Within transition-state theory on HSE06-D3(BJ)//r²SCAN+rVV10, bis(diethylamino)silane adsorbed on amorphous SiO$_2$ with 4.1 OH/nm² (1.45 nm² surface unit cell) (remark: not checked against measurements; one patch of a glass that a learned potential made; the reference surface relaxed to a lower form; the slab has a lower form) is found to have an Arrhenius activation energy for molecular desorption (250 °C) of 1.16 eV, a log10 of the rate constant for non-dissociative desorption in s⁻¹ at 150 °C of 5.7, a log10 of the rate constant for non-dissociative desorption in s⁻¹ at 250 °C of 8.4, a log10 of the rate constant for non-dissociative desorption in s⁻¹ at 350 °C of 10.2 and a log10 of the rate constant for non-dissociative desorption in s⁻¹ at 450 °C of 11.4.